Simulation summary

At the DFT-PBEsol level, Pt on Nb's site in Nb (Im-3m) (remark: this method makes the host too soft in shear; this method missed its lab check) shows a formation energy sensitivity to equibiaxial tensile strain in the (110) plane, ∂E_form/∂ε of 23 meV/% and a strain derivative of the defect formation energy under uniaxial tension along [100] of 14 meV/%.